1. tetragonal B$_4$P$_2$AsSb [P$\bar{4}$m2]: PET-OMat-S (machine-learned potential) lowest optical phonon frequency at Γ (imaginary shown as negative) 127.3 cm-1, isotropic average of the lattice thermal conductivity tensor at 300 K 178.8 W m⁻¹ K⁻¹, κ$_{ph}$(300 K) perpendicular to the c axis 216.3 W m⁻¹ K⁻¹, c-axis lattice thermal conductivity at 300 K 103.9 W m⁻¹ K⁻¹, directionally averaged lattice thermal conductivity at 300 K without isotope scattering 212.2 W m⁻¹ K⁻¹